Simulation summary

Compound  System  Theory  Remark  Result
Pca2₁ Hf0.75Zr0.25O2 with 3.12% Ti on the cation sites  zero stress, single Hf23Zr8TiO64 SQS, single domain, axis 1 ∥ long axis, axis 3 ∥ P (fluorite reference)  r2SCAN+rVV10  not checked against measurements  stiffness matrix element C44 95 GPa; stiffness matrix element C55 94 GPa; stiffness matrix element C66 136 GPa
reaction Ni(cyclo[C(CHCH3)CHCHCHCH])* → Ni* + cyclo[C(CHCH3)CHCHCHCH]* on Ni/Si-terminated NiSi(010) (axes b < a < c)  -  harmonic transition-state theory on rev-vdW-DF2  this method missed its lab check on barriers; the barrier may be far too high, as the path may not begin at the reactant's lowest pose; the path may not begin at the reactant's pose  log10 of the reverse rate constant in s⁻¹ at 300 °C, per site at unit coverages 2.2
bare W(110)  band of the antisymmetric deformation of CH3 bonded to Si (2 modes per cell) at the reacting site after the step SiMe3(NMe2) → SiMe3* + NMe2*, 1.1 nm² cell  r2SCAN+rVV10  not checked against measurements; the product may have lower forms  infrared intensity per cell for polarization perpendicular to the surface 0.3 km/mol
a free-standing (001) film of 6 cation layers cut from polar orthorhombic (Pca21) ZrO2  polar axis c, 1×2 cell, with 2 × (OH⁻ added on the positive face and H⁺ added on the negative face), doped with 1 N for O and 1 F for O per 53 Å² cell, dopants in the middle layers  r2SCAN+rVV10  not checked against measurements; sensitive to the arrangement of H; the k-mesh can miss a band edge  ionization energy at the positive polar face 6.20 eV; ionization energy of the negative polar surface 5.42 eV; depth of the conduction band minimum below the vacuum level of the positive polar face 2.70 eV; χ (P⁻ surface) 1.92 eV; calculated Eg (counting any surface states) 3.50 eV